PET-MAD-S 1.6 (machine-learned potential) gives the tantalum niobium antimonide TaNbSb2 in Imm2 a lowest Γ-point phonon frequency excluding acoustic modes (imaginary reported as negative) of 101.8 cm-1. DFT (PBEsol) gives Ga4N3Sb in Amm2 a lowest Γ-point phonon frequency excluding acoustic modes (imaginary reported as negative) of 59.20 cm-1. r2SCAN+rVV10 predicts that the magnesium tin nitride MgSnN2 in P3m1 has a lowest Γ-point phonon frequency excluding acoustic modes (imaginary reported as negative) of 133.8 cm-1. MACE-MPA-0 (machine-learned potential) predicts that the yttrium scandium aluminum nitride YScAl2N4 in Pmmm has a lowest Γ-point phonon frequency excluding acoustic modes (imaginary reported as negative) of -283.9 cm-1. MACE-MPA-0 (machine-learned potential) predicts that the magnesium zinc oxide Mg4Zn3O7 in R3m has a lowest Γ-point phonon frequency excluding acoustic modes (imaginary reported as negative) of 66.87 cm-1. PET-OMat-S (machine-learned potential) gives a sheet of GeBi2S2Te2 (+0.8% uniaxial strain in its plane, at right angles to a shortest lattice vector) a lowest Γ-point phonon frequency excluding acoustic modes (imaginary reported as negative) of 27.06 cm-1. PET-OMAD-S (machine-learned potential) gives AlSc6B2Sb in P4/mmm a lowest Γ-point phonon frequency excluding acoustic modes (imaginary reported as negative) of 102.0 cm-1. SevenNet-0+D3(BJ) (machine-learned potential) gives the lithium strontium aluminum telluride Li3SrAlTe4 in P-43m a lowest Γ-point phonon frequency excluding acoustic modes (imaginary reported as negative) of 29.27 cm-1.